Computed values

When the (101) facet of TlSn2Br5 [I4/mcm, #140] is calculated with the study of adsorption in HSE06+D4 (starting from r2SCAN+rVV10's structures), the HSE06-D4 adsorption energy of CO is -0.24 eV.

We ran the study of adsorption in HSE06+D4 (starting from r2SCAN's structures) on the (0001) surface of corundum-type Mg4Ta2O9 [P-3c1] and found that its HSE06-D4 adsorption energy of CO is -0.43 eV, its HSE06-D4 adsorption energy of H2O is -1.00 eV and its HSE06-D4 relative adsorption energy ΔΔE_ads(CO − H2O) is 0.57 eV.